[PBEsol] InN (F-43m), As substituting for In, 1 in 16: computed E_gap (HOMO-LUMO) = 0.000 eV
[DSH] CoC14N2H18O5 (Pm), F replacing O (site 1 of 5), 1 out of 5: computed E_gap (HOMO-LUMO) = 3.323 eV, total magnetic moment per cell = 2 μ_B, maximum local spin moment = 2.751 μ_B
[PBEsol] InGa3Al2As6 (P1), Hg replacing In, 1 out of 4: computed E_gap (HOMO-LUMO) = 0.000 eV
[LDA] TiSn3S2Se6 (P3m1), Al replacing Ti, 1 out of 4: computed E_gap (HOMO-LUMO) = 0.000 eV